Co1 In2 S4 (I$\bar{4}$, no. 82)
functional: DFT-PBEsol
formation energy: -0.43 eV per atom

Ga1 Hg2 Li1 Te4 (I$\bar{4}$, no. 82)
functional: hybrid DFT (HSE06)
formation energy: -0.51 eV per atom

CaNi2AlIn (I-4m2)
functional: DFT-PBEsol
formation energy: -0.28 eV per atom

Co3 O1 Rh1 (Pm$\bar{3}$m, no. 221)
functional: RPA@PBEsol
remark: doubtful: it includes the strain energy of another functional's geometry
formation energy: -0.07 eV per atom

Ni1 Pd9 Sn2 (P4/mmm, no. 123)
functional: DFT-PBEsol
formation energy: -0.32 eV per atom

Co2 Hf1 Ni1 Si5 (P3m1, no. 156)
functional: SOGGA
formation energy: -0.60 eV per atom

Fe2 Ge2 Yb1 (I4/mmm, no. 139), spin-polarized, FM
functional: DFT-PBEsol
formation energy: -0.44 eV per atom

Cu1 Dy1 Pb1 (F$\bar{4}$3m, no. 216)
functional: MACE-MPA-0 (machine-learned potential)
formation energy: -0.42 eV per atom

GdSnO (P4/nmm)
functional: MACE-MPA-0 (machine-learned potential)
formation energy: -2.27 eV per atom

BiSeCl (P21/m)
functional: r²SCAN+D3(BJ)
formation energy: -0.77 eV per atom

Cs1 F6 I1 (R$\bar{3}$m, no. 166)
functional: PET-MAD-S 1.6 (machine-learned potential)
formation energy: -2.05 eV per atom

Ce1 Cu1 Hf2 N4 (Cmcm, no. 63)
functional: GAM
remark: doubtful: it includes the strain energy of another functional's geometry
formation energy: -0.68 eV per atom

P1 Pt5 Ti1 (P4/mmm, no. 123)
functional: hybrid DFT (HSE06)
remark: doubtful: it includes the strain energy of another functional's geometry
formation energy: -0.83 eV per atom

Ag2 In1 Sn4 (C2/m, no. 12)
functional: PET-OMat-S (machine-learned potential)
formation energy: 0.04 eV per atom

Ba5 Mg6 (P$\bar{6}$m2, no. 187)
functional: TPSS
remark: doubtful: it includes the strain energy of another functional's geometry
formation energy: -0.04 eV per atom

Al5 Ge4 Rh2 Y6 Zn1 (Amm2, no. 38)
functional: hybrid DFT (HSE06)
formation energy: -1.01 eV per atom

Ba7 Ga3 O2 (Cmmm, no. 65)
functional: hybrid DFT (HSE06)
formation energy: -1.01 eV per atom

Ag4Cu3Al (I4/mmm)
functional: DFT (LDA)
remark: doubtful: it includes the strain energy of another functional's geometry
formation energy: 0.02 eV per atom

Br2 Cl2 Cs1 Lu1 (R3m, no. 160)
functional: DFT-PBEsol
formation energy: -2.00 eV per atom

Mo4 Ta1 Ti1 (F$\bar{4}$3m, no. 216)
functional: SOGGA
formation energy: 0.02 eV per atom

Mg1 Pb3 Se2 Te2 (Cmm2, no. 35)
functional: DFT (LDA)
remark: doubtful: it includes the strain energy of another functional's geometry
formation energy: -0.56 eV per atom

Ge3 Ta3 W1 (R3m, no. 160)
functional: DFT-PBEsol
formation energy: 0.14 eV per atom

Li3 Np1 Se4 (Fmmm, no. 69)
functional: DFT (r2SCAN)
formation energy: -1.36 eV per atom

F3 O4 Sb1 Sn3 (R3, no. 146)
functional: DFT (LDA)
remark: doubtful: it includes the strain energy of another functional's geometry
formation energy: -1.89 eV per atom

Ge1 Sc2 Te1 (P$\bar{3}$m1, no. 164)
functional: MACE-MPA-0 (machine-learned potential)
formation energy: -0.93 eV per atom

Cu5 Pt3 (Cmmm, no. 65)
functional: DFT (r2SCAN)
formation energy: -0.15 eV per atom

ZrVCu2Pb4 (P4mm)
functional: BLYP
formation energy: 0.28 eV per atom

Ca2 Ga1 Ir4 Si3 (P$\bar{4}$m2, no. 115)
functional: TPSS
remark: doubtful: it includes the strain energy of another functional's geometry
formation energy: -0.80 eV per atom

Ga1 S3 Sb1 (R3m, no. 160)
functional: r²SCAN+D3(BJ)
formation energy: -0.49 eV per atom

As3 Ga1 In5 N3 (Cm, no. 8)
functional: DFT (LDA)
formation energy: -0.07 eV per atom

C5 Hf3 In2 N1 Y1 (P1, no. 1)
functional: DFT-PBEsol
formation energy: -0.19 eV per atom

ZrW2CrN2 (P4mm)
functional: MACE-MPA-0 (machine-learned potential)
formation energy: -0.62 eV per atom